{"compound": "elementary step 1,3-cyclohexadiene* → cyclo[CH2CHCHCHCHCH]* + H* over Ru(10-15)", "system": "chd: 1,3-cyclohexadiene", "method": "r2SCAN+rVV10//rev-vdW-DF2", "remark": "the same calculation in rev-vdW-DF2 missed its lab check", "activation barrier from the adsorbed reactant [eV]": 0.23, "energy of the transition state relative to the gas-phase reactant [eV]": -3.21}
{"compound": "reaction RhCp(CO)2* → RhCp(CO)* + CO* on Rh(111) precovered with 10.2 O per nm²", "system": "1.57 nm² cell", "method": "r2SCAN+rVV10//rev-vdW-DF2", "remark": "the same calculation in rev-vdW-DF2 missed its lab check on clean surfaces' barriers; the slab's lower magnetic state isn't used", "activation barrier from the adsorbed reactant [eV]": 0.24, "energy of the transition state relative to the gas-phase reactant [eV]": -2.76, "energy of the transition state less that on the clean surface, both relative to the gas [eV]": 0.84}
{"compound": "surface reaction CHNC_ads → HCN_ads + C_ads over Mo(111)", "method": "r2SCAN+rVV10//rev-vdW-DF2", "remark": "the same calculation in rev-vdW-DF2 missed its lab check", "activation barrier from the adsorbed reactant [eV]": 1.05}